First-principles data

With revTPSS, we obtain for LaLuY2O6 in P3m1 (remark: doubtful: it includes the strain energy of another functional's geometry) an energy of mixing from LaYO3 and LuYO3 in the P3m1 structure of 22.40 meV/atom.